Calculated properties

With r2SCAN+D4, we obtain for LuOAt [#59] a lowest optical vibration at Γ of 18 cm⁻¹ and a highest vibration at Γ, with the longitudinal shift of 526 cm⁻¹.
Calculations on GdCo3B2 [P6/mmm] with r2SCAN meta-GGA yield a bulk modulus of 205 GPa.